Simulation summary

With transition-state theory on PBEsol with r²SCAN+rVV10's prefactor, we obtain for a single magnesium atom on the (100) face of rhodium (remark: the same calculation in r2SCAN+rVV10 missed its lab check on barriers) a hopping rate per path in the easiest direction at 25 °C of 6700 s⁻¹, a hopping rate per path in the easiest direction at 100 °C of 400000 s⁻¹, a hopping rate per path in the easiest direction at 250 °C of 4.3e+07 s⁻¹ and a hopping rate per path in the easiest direction at 400 °C of 5.7e+08 s⁻¹.